DFT results

## hexagonal Sn5AlCr6Zr [P-6m2, no. 187]
PBE results
enthalpy of formation: 0.05 eV per atom

## monoclinic BiSbSeTe2 [Pm, no. 6]
PET-OMAD-S+D3(BJ) (machine-learned potential) results
enthalpy of formation: -0.22 eV per atom

## trigonal K2Ge2Si2O7 [P-3m1, no. 164]
PBE results
enthalpy of formation: -2.20 eV per atom

## HfGeO4 [I41/a]
PW91 results
remark: doubtful: it includes the strain energy of another functional's geometry
enthalpy of formation: -2.66 eV per atom

## trigonal Hg6SSe5 [P3m1, no. 156]
r2SCAN results
enthalpy of formation: -0.24 eV per atom

## Sr2AsH [P4/mmm]
PBE results
enthalpy of formation: -0.85 eV per atom

## KFeHf2O6 [Amm2]
PBE results
enthalpy of formation: -2.49 eV per atom

## monoclinic Al2SbBr [Cm, no. 8]
PET-OMAD-S+D3(BJ) (machine-learned potential) results
enthalpy of formation: -0.15 eV per atom

## rhombohedral In8N7As [R3, no. 146]
PET-OMat-S (machine-learned potential) results
enthalpy of formation: 0.27 eV per atom

## trigonal AlIn5Ni3 [P3m1, no. 156]
MACE-MPA-0 (machine-learned potential) results
enthalpy of formation: -0.15 eV per atom

## Ge2S3Se [P3m1]
PET-OMAD-S+D3(BJ) (machine-learned potential) results
enthalpy of formation: -0.37 eV per atom

## tetragonal BiInCu [I4mm, no. 107]
LDA results
remark: doubtful: it includes the strain energy of another functional's geometry
enthalpy of formation: 0.20 eV per atom